Calculated properties

Q: What does PET-MAD-S 1.6 (machine-learned potential) give for lithium nitrate (LiNO3) (space group R-3c) (+2.25% uniaxial strain along [11-20], other dimensions held)?
A: The elastic strain energy is 1.517 meV per atom and the uniaxial stress σ (positive in tension) is 2.146 GPa.

Q: What does EAM (force field) give for mu-Fe6Ta7 (-0.8% biaxial strain in the (0001) plane)?
A: The elastic strain energy is 1.956 meV per atom and the mean in-plane stress σ∥ (positive = tensile) is -2.734 GPa.

Task: estimate the GFN1-xTB (tight binding) result for AlGa5P6 (space group P3m1) (-1% biaxial strain in the (0001) plane).
Answer: elastic strain energy 2.253 meV per atom and mean in-plane stress σ∥ (positive = tensile) -1.635 GPa

Task: estimate the PW91 result for a sheet of WSeTe (+6% uniaxial strain along a shortest lattice vector).
Answer: elastic strain energy 24.77 meV per atom and uniaxial stress as force per unit width (positive for tension) 3.873 N/m